First-principles data

LAK on r²SCAN geometries gives a Ga atom (bonded to 4 O; 2.78 Å from the defect) at interstitial H (charge -1; as H on metal; nearest metals In at 1.9 Å, In at 1.9 Å, Ga at 2.8 Å, Ga at 2.8 Å and Zn at 3.2 Å) in am-InGaZnO4 (remark: such values missed their lab check; a learned potential made the glass; usually not the lowest form at this charge; includes a lasting rearrangement of the glass) a C_Q(⁷¹Ga) of -11.0 MHz.